Computed values

[PET-OMAD-S+D3(BJ) (machine-learned potential)] cubic ordered CuBr0.25Cl0.75 [P-43m]: transverse speed of sound in a polycrystal = 1.312 km/s, elastic Debye temperature = 167.8 K
[DFT (PBEsol)] cubic ordered Ta0.5Nb0.5 [Pm-3m]: density of states within about 0.4 eV of the Fermi level = 1.323 states/eV per atom, energy of mixing from Nb and Ta in the Im-3m structure = -3.078 meV/atom
[PET-OMAD-S (machine-learned potential)] cubic cadmium telluride: bulk modulus = 41 GPa; vs experimental value: bulk modulus 42.4 GPa (zincblende)
[r2SCAN meta-GGA] tetragonal CoCuAl2 [P4/mmm]: density of states within about 0.2 eV of the Fermi level = 0.276 states/eV per atom, mean Fermi velocity = 7.493 10⁵ m/s, spin polarisation near the Fermi level = 3.71 %, largest spin moment on one atom = 0.766 μB
[r²SCAN+rVV10] rhombohedral HfSn3Se8 [R-3m], P on the Se site (next to 3 Sn), 1 out of 16 (remark: doubtful): density of states within about 0.4 eV of the Fermi level = 0.245 states/eV per atom
[DFT (PBEsol)] cubic Pd (palladium) [Fm-3m]: lattice constant a = 3.881 Å, density = 12.10 g/cm³, mean distance to the nearest neighbour = 2.744 Å, shortest distance between two atoms = 2.744 Å; vs experimental value: a = 3.882 Å (fcc, 293 K), density 12 g/cm³ (cubic, 293 K)
[PBE+D3] zinc-blende aluminum arsenide, neutral antisite As on the Al sublattice, supercell size: 54 atoms, chemical potential limit: As-rich (remark: doubtful: it includes the strain energy of another functional's geometry): defect formation energy = 1.1 eV
[rev-vdW-DF2] orthorhombic Sn2AsBr [Pmn2_1], atomically thin sheet, 2-layer: cleavage energy = 0.3 J/m2
[DFT (PBE)] PdNi3GeSi [P21/m], (010) surface, 3.8 Å film: mean distance to the nearest neighbour = 2.326 Å, distance between the film's outermost nuclei = 2.655 Å, shortest distance between two atoms = 2.298 Å
[vdW-DF] Ta3NbC4 [Cmmm], P substituting for C (next to 1 Nb and 5 Ta), 1 in 16 (remark: doubtful: it includes the strain energy of another functional's geometry): substitution energy = 2.0 eV
[r2SCAN meta-GGA] monoclinic Al6As5P [Cm]: theoretical smallest direct gap = 2.054 eV
[DFT (PBE)] trigonal BaNa2S2 [P-3m1], Se on the S site, 1 out of 12 (remark: doubtful: it includes the strain energy of another functional's geometry): substitution energy = 0.1 eV
[DFT (PBE)] CdZnO2 [P3m1], (11-20) surface, 3.4 Å film: surface energy = 0.6 J/m2
[DFT (PBE)] rhombohedral ordered In0.75Ga0.25As [R3m], Hg on the In site (site 3 of 3), 1 out of 12: lattice constant a = 4.286 Å, lattice constant c = 42.30 Å, mean distance from the doped site to its 4 nearest neighbours = 2.651 Å, change in volume per atom = -0.101 %
[DFT (PBEsol)] monoclinic Li6GeMoO8 [P2]: mean electronic relative permittivity = 4.077, long-wavelength refractive index (mean over directions) = 2.019
[DFT (PBE)] orthorhombic HfWO4(010) [Cmmm], 13.9 Å slab (remark: doubtful: it includes the strain energy of another functional's geometry): surface energy = 0.8 J/m2